First-principles data

Formula	Space group	Functional	Result
Al4 Cu1 Pt3 Sr2	P4̄m2	r2SCAN	bulk modulus B0 98 GPa
Cu2 Ni1 Te3	P2₁/m	r2SCAN+rVV10	bandwidth of hyperbolic dispersion 0.00 eV; mean ε2 over 800–2500 nm (interband only, no Drude term) 32
AgTiF5	C2/c	r2SCAN	band gap pressure coefficient -50.8 meV/GPa; calculated band gap volume deformation potential 0.92 eV; calculated aV (lowest direct gap) 0.92 eV; bulk modulus 18.1 GPa
Ca1 Ge3 Pt2	C2/m	r2SCAN	atomic volume 18.7 Å³/atom